{"compound": "Ir(111) surface with a 1/4 ML (2×2) oxygen overlayer in fcc hollow sites", "system": "Sn atom (bonded to 4 N, and to O and Ir of the surface) of intact adsorbed Sn(NMe2)4, coverage 0.98 per nm²", "method": "r²SCAN ΔSCF on r²SCAN+rVV10 geometries", "remark": "its lab check passed, but had no case like this; partly dissociated, with a bond stretched by over 18%; its calibration, in a metal, may not carry over", "binding energy E_b of the tin 3d5/2 level with respect to the Fermi energy after calibration to one experimental line [eV]": 485.33}